Simulation summary

Within DFT-PBEsol, CsMg3ZnPAs2 [Pmm2] is found to have a formation energy from the elements of -0.6 eV per atom.
InAl2BN4 [Cm] was studied in MACE-MPA-0 (machine-learned potential), where its formation energy from the elements equals -0.7 eV per atom.
Within DFT-HSE06, Au3Cu3P2S8 [P1] is found to have a formation energy from the elements of -0.2 eV per atom.
Ba3LaTa4Ir4 intermetallic [#107] was studied in DFT-PBEsol, where its formation energy from the elements equals -0.3 eV per atom.
the rubidium magnesium indium telluride RbMgInTe2 [#67] was studied in MS2 (remark: doubtful: it includes the strain energy of another functional's geometry), where its formation energy from the elements equals -0.6 eV per atom.
Within DFT-HSE06, Sc3Hf3MnTeSe [#174] (FM state) (remark: doubtful: it includes the strain energy of another functional's geometry) is found to have a formation energy from the elements of -0.5 eV per atom.
Within N12, Hf2S3Se [#6] (remark: doubtful: it includes the strain energy of another functional's geometry) is found to have a formation energy from the elements of -1.4 eV per atom.
Within rev-vdW-DF2, BaHg2Bi4 [Cmmm] is found to have a formation energy from the elements of -0.3 eV per atom.
Within RPA@r²SCAN, Cu2C2N2SeS [#6] (remark: doubtful: it includes the strain energy of another functional's geometry) is found to have a formation energy from the elements of 0.2 eV per atom.
Within r²SCAN+rVV10, Zr5Al2C2N [#166] (remark: doubtful: it includes the strain energy of another functional's geometry) is found to have a formation energy from the elements of -1.0 eV per atom.
Within SevenNet-0+D3(BJ) (machine-learned potential), Hg2Zn2SeTe3 [#156] is found to have a formation energy from the elements of -0.3 eV per atom.
Within r²SCAN-L, the cobalt iron gallium silicide Co8Fe4GaSi3 [#221] is found to have a formation energy from the elements of -0.3 eV per atom.